Simulation summary

BiSbTe3 (space group P2/m), Sc on Sb's site, an ordered alloy | r2SCAN+rVV10 | shortest Sc–Te separation, defect charge 0 2.97 Å | magnitude of the Sc displacement from its lattice site for defect charge 0 0.17 Å
2H-MoTe2 (space group P63/mmc), Sc on Mo's site | DD-RSH-CAM | shortest Sc–Te separation, defect charge 0 2.82 Å | magnitude of the Sc displacement from its lattice site for defect charge 0 0.02 Å | shortest Sc–Te separation, defect charge -1 2.81 Å | magnitude of the Sc displacement from its lattice site for defect charge -1 0.04 Å | shortest Sc–Te separation, defect charge -2 2.82 Å | magnitude of the Sc displacement from its lattice site for defect charge -2 0.04 Å